Simulation summary

Formula & System & Functional & Remark & Energy of mixing from Sb2OS2 and Bi2OS2 as such sheets [meV/atom] \\
\hline
BiSb3O2S4 & sheet & HSE06+D3(BJ) & doubtful: it includes the strain energy of another functional's geometry & 25.13 \\
BiSbOS2 & sheet & PBEsol & - & 2.711 \\